InN6Pa3 [No. 36] by r²SCANh (remark: without LO-TO splitting) => top optical phonon 707 cm⁻¹
VO2F [Cc] by DFT-r2SCAN (remark: without LO-TO splitting) => top optical phonon 1021 cm⁻¹
zircon-type tantalum orthoborate by r²SCANh (remark: without LO-TO splitting) => top optical phonon 1018 cm⁻¹
CaGeO3 wollastonite [P-1] by r²SCANh (remark: without LO-TO splitting) => top optical phonon 963 cm⁻¹
Al3GaLiP3Se2 [No. 36] by r²SCANh (remark: without LO-TO splitting) => top optical phonon 475 cm⁻¹
Cr4GeO18Ti5 [No. 1] by HSEsol (remark: without LO-TO splitting) => top optical phonon 834 cm⁻¹
K3S3SeTa [No. 161] by r²SCAN+rVV10 (remark: without LO-TO splitting) => top optical phonon 436 cm⁻¹
B6O11Sr2 [No. 13] by r²SCAN+rVV10 (remark: without LO-TO splitting) => top optical phonon 1570 cm⁻¹